Calculated properties

crystal & method & remark & transition-state Hf–Cl bond length for the bond being broken [angstrom] & magnitude of the TS imaginary frequency with the slab atoms held fixed [cm⁻¹] & total net Bader charge of the adsorbed species in the TS geometry [e] & zero-point vibrational energy correction to the forward reaction barrier [eV] \\
\hline
the reaction Hf(NH2)Cl4* → Hf(NH2)Cl3* + Cl* on Hf/N-terminated HfN(100) & rev-vdW-DF2 & the program warned about an electronic state & 3.31 & 68 & -1.32 & -0.01 \\